Computed values

According to r2SCAN meta-GGA, Fe1 Ni1 P1 (space group Pnma) has a largest atomic magnetic moment of 0.93 μB, a spontaneous magnetization of 0.37 T, a magnitude of the spin polarization at the Fermi level of 58 % and a FM stabilisation energy against the most favourable competing order of 12 meV per magnetic atom.
According to HSE06 hybrid DFT, Cs2 F5 Mn1 (space group P4/mmm) has a largest atomic magnetic moment of 3.28 μB, a spontaneous magnetization of 0.00 T and a FM stabilisation energy against the most favourable competing order of -32 meV per magnetic atom.
At the r2SCAN meta-GGA level, FeRhPtCu (space group P4mm) shows a largest atomic magnetic moment of 3.44 μB, a spontaneous magnetization of 1.00 T, a magnitude of the spin polarization at the Fermi level of 33 % and a FM stabilisation energy against the most favourable competing order of 108 meV per magnetic atom.
At the r²SCAN+U+rVV10 level, Fe1 I6 Nb1 (space group P1) (remark: the magnetic order is undecided) shows a largest atomic magnetic moment of 3.59 μB, a spontaneous magnetization of 0.00 T and a FM stabilisation energy against the most favourable competing order of -6 meV per magnetic atom.
According to r²SCAN+rVV10, Ba2 Cr1 K1 Te5 (space group Amm2) (remark: the magnetic order is undecided) has a largest atomic magnetic moment of 3.07 μB, a spontaneous magnetization of 0.00 T, a magnitude of the spin polarization at the Fermi level of 0.0 % and a FM stabilisation energy against the most favourable competing order of -2 meV per magnetic atom.
At the r2SCAN meta-GGA level, Cd1 Eu1 H1 P1 (space group R3̄m) shows a largest atomic magnetic moment of 6.63 μB, a spontaneous magnetization of 1.00 T, a magnitude of the spin polarization at the Fermi level of 100 % and a FM stabilisation energy against the most favourable competing order of 5 meV per magnetic atom.
At the r2SCAN meta-GGA level, LuCo4Ge2 (space group P42/mnm) shows a largest atomic magnetic moment of 1.66 μB, a spontaneous magnetization of 0.74 T, a magnitude of the spin polarization at the Fermi level of 39 % and a FM stabilisation energy against the most favourable competing order of 59 meV per magnetic atom.
At the GGA-PBE level, Br1 Eu2 O3 V1 (space group P4/nmm) shows a largest atomic magnetic moment of 6.63 μB, a spontaneous magnetization of 0.00 T and a magnitude of the spin polarization at the Fermi level of 0.0 %.
At the r2SCAN meta-GGA level, Co3 Fe2 Th1 (space group P6/mmm) shows a largest atomic magnetic moment of 2.78 μB, a spontaneous magnetization of 1.22 T, a magnitude of the spin polarization at the Fermi level of 48 % and a FM stabilisation energy against the most favourable competing order of 95 meV per magnetic atom.
According to r2SCAN meta-GGA, ytterbium phosphate (space group Cmcm) (remark: the magnetic order is undecided) has a largest atomic magnetic moment of 0.93 μB and a spontaneous magnetization of 0.15 T.
At the r2SCAN meta-GGA level, As1 F1 Mn2 (space group P4/mmm) shows a largest atomic magnetic moment of 3.97 μB, a spontaneous magnetization of 0.00 T, a magnitude of the spin polarization at the Fermi level of 0.0 % and a FM stabilisation energy against the most favourable competing order of -150 meV per magnetic atom.
At the r2SCAN meta-GGA level, Mn1 Os1 (space group Pm3̄m) shows a largest atomic magnetic moment of 3.26 μB, a spontaneous magnetization of 1.31 T, a magnitude of the spin polarization at the Fermi level of 81 % and a FM stabilisation energy against the most favourable competing order of 74 meV per magnetic atom.